compound; symmetry; case; theory; remark; calculated energy band gap [eV]; experiment
BaZn2; P6/mmm; -; r2SCAN+SOC; -; 0.00; -
MnSnNi10; C2/m; -; hybrid DFT (HSE06); doubtful: the cell isn't fully relaxed; 0.00; -
CsYTe₂; R3m, #160; -; revTPSS; -; 1.48; -
Cd5SSeTe3; R3m; -; hybrid DFT (HSE06); -; 1.00; -
Eu₂O₂Se; P3̄m1, #164; uniaxial strain ε = -1% along [112̄0]; hybrid DFT (HSE06); doubtful; 0.90; -
BeCd₂S₃; P3m1, #156; -; hybrid DFT (HSE06); -; 2.53; -
Rh₃Zn₂Sb; P3̄m1, #164; -; r2SCAN-L; -; 0.00; -
MgLi₂TiSe₄; I4̄, #82; -; evGW0@r2SCAN; -; 4.10; -
In₆BP₄As₃; R3m, #160; -; DFT (PBEsol); -; 0.00; -
CsRbGeBrCl3; Imm2; -; hybrid DFT (HSE06); -; 1.95; -
rhombohedral sodium niobate; R3c, #161; -; DFT (r2SCAN); -; 3.33; NaNbO3 (perovskite, Pbcm): band gap 3.3 eV
NaAlSnTeSe₃; P1, #1; at 2 gigapascals; DFT (PBEsol); -; 1.61; -